r2SCAN+rVV10 predicts that Sr2CaZnN (strontium calcium zinc nitride) (space group P4/mmm) has a volume-normalized absorption cross section of a small nanosphere in water (400–700 nm) of 18 μm²/μm³ and a volume-normalized absorption cross section of a small nanosphere in water (700–1350 nm) of 16 μm²/μm³.
r2SCAN+rVV10 gives Ba3La3YSe8 (barium lanthanum yttrium selenide) (space group R-3m) a volume-normalized absorption cross section of a small nanosphere in water (400–700 nm) of 2.4 μm²/μm³ and a volume-normalized absorption cross section of a small nanosphere in water (700–1350 nm) of 15 μm²/μm³.
DFT (r2SCAN) predicts that Y6C2OS3 (space group C2/m) has a volume-normalized absorption cross section of a small nanosphere in water (400–700 nm) of 14 μm²/μm³ and a volume-normalized absorption cross section of a small nanosphere in water (700–1350 nm) of 23 μm²/μm³.
DFT (r2SCAN) predicts that TaCuGa intermetallic (space group I4/mmm) has a volume-normalized absorption cross section of a small nanosphere in water (400–700 nm) of 12 μm²/μm³ and a volume-normalized absorption cross section of a small nanosphere in water (700–1350 nm) of 6.7 μm²/μm³.